{"formula": "Mo2WNi3P3", "sg": "Amm2", "xc": "hybrid DFT (HSE06)", "calculated band-gap energy [eV]": 0.00}
{"formula": "Bi2AuSb", "sg": "R-3m, rhombohedral", "case": "(10-10)-oriented surface, d_slab = 5.0 Å", "xc": "DFT (PBEsol)", "electronic density of states near the Fermi level (within about 0.2 eV) [states/eV per atom]": 0.320}
{"formula": "SrRuO3", "sg": "I4/mcm", "case": "Al substituting for Ru, 12.5% Al", "xc": "DFT (r2SCAN)", "electronic density of states near the Fermi level (within about 0.4 eV) [states/eV per atom]": 0.212, "electron spin polarization in an energy window around E_F [%]": -75.69, "net spin magnetic moment per cell [μ_B]": 15, "largest atomic spin magnetic moment [μ_B]": 1.367}
{"formula": "TaZr2Si2", "sg": "P4/mbm, tetragonal", "case": "(100)-oriented surface, d_slab = 13.7 Å", "xc": "hybrid DFT (HSE06)", "remark": "doubtful: it includes the strain energy of another functional's geometry", "surface energy γ [J/m2]": 2.83}
{"formula": "Ga2In5As7", "sg": "R3m, rhombohedral", "case": "point defect V_Ga (q = 0) (site 2 of 2), 42-atom simulation cell, with respect to the elemental phases", "xc": "DFT (r2SCAN)", "remark": "doubtful", "defect formation enthalpy ΔH_f [eV]": 3.58}
{"formula": "Al3CuTi2", "sg": "P63/mmc, hexagonal", "xc": "DFT (PBEsol)", "electronic density of states near the Fermi level (within about 0.4 eV) [states/eV per atom]": 0.809, "electron spin polarization in an energy window around E_F [%]": -7.03, "VRH shear modulus G [GPa]": 94.14, "modulus of elasticity (Hill average) [GPa]": 226.0, "single-crystal elastic constant C11 [GPa]": 254.4, "single-crystal elastic constant C12 [GPa]": 53.13}
{"formula": "Ag4CaP2", "sg": "P42/mnm, tetragonal", "case": "(001)-oriented surface, d_slab = 10.2 Å", "xc": "hybrid DFT (HSE06)", "calculated band-gap energy [eV]": 0.00}
{"formula": "Al5Co6Fe", "sg": "C2/m, monoclinic", "case": "point defect Cd_Al (site 3 of 3), 1 in every 15 substituted", "xc": "hybrid DFT (HSE06)", "electronic density of states near the Fermi level (within about 0.4 eV) [states/eV per atom]": 0.380, "electron spin polarization in an energy window around E_F [%]": -20.18, "net spin magnetic moment per cell [μ_B]": 24.65, "largest atomic spin magnetic moment [μ_B]": 3.261}